First-principles data

1. Y2Cu2O5 (space group Pna21): r2SCAN shifted to the HSE06 gap refractive index at long wavelengths 1.96, electronic permittivity 3.85, refractive index at 589 nm 2.01, birefringence at long wavelengths 0.089, birefringence at 589 nm 0.108, Abbe number 26
2. Ca5SnTe6 (space group C2/m): r2SCAN+rVV10 shifted to the HSE06 gap refractive index at long wavelengths 2.69, electronic permittivity 7.22, refractive index at 589 nm 2.97, birefringence at long wavelengths 0.003, birefringence at 589 nm 0.007, onset of direct absorption at 1 per μm 2.85 eV
3. Fr<sub>5</sub>ClF<sub>4</sub> (space group C2/m, No. 12): r2SCAN+rVV10 shifted to the HSE06 gap refractive index at long wavelengths 1.63, electronic permittivity 2.65, refractive index at 589 nm 1.64, birefringence at long wavelengths 0.006, birefringence at 589 nm 0.006, Abbe number 59
4. BiInF6 (space group R-3): r2SCAN shifted to the HSE06 gap refractive index at long wavelengths 1.58, electronic permittivity 2.49, refractive index at 589 nm 1.60, birefringence at long wavelengths 0.012, birefringence at 589 nm 0.013, Abbe number 42